formula & symmetry & theory & result \\
\hline
Si3ON3H & Pm, No. 6 & DFT-r2SCAN & formation energy -1.38 eV per atom \\
KTi4CO4 & R-3m, No. 166 & DFT-r2SCAN & largest atomic magnetic moment 0.80 μ_B; magnetic polarization J 0.00 T; unsigned degree of spin polarisation at EF 0.0 %; magnetic energy difference ΔE = E_other − EFM (lowest-energy other order) -5 meV per magnetic atom \\
NaMnAs & P4/nmm & r2SCANh & formation energy -0.73 eV per atom \\
lanthanum rhodium telluride (LaRhTe) & F-43m, No. 216 & r2SCAN+rVV10 & bulk modulus B 97 GPa \\